{"compound": "MAX-phase Zr2GaC", "system": "Br(i)", "method": "r2SCAN", "ΔM_tot of the cell on adding one Br atom [μ_B]": 0.00}